We ran DFT (PBEsol) on the (010) face of praseodymium iridium germanide (PrIrGe) (space group Pnma) (4.4 Å film) and found that its surface formation energy is 1.2 J m-2.